TiSTe (space group C2/m) by LDA → lowest zone-centre optic mode frequency (negative when imaginary) 95.06 cm⁻¹
AlCl2I (space group C2/m, #12) by rVV10 → lowest zone-centre optic mode frequency (negative when imaginary) 36.11 cm⁻¹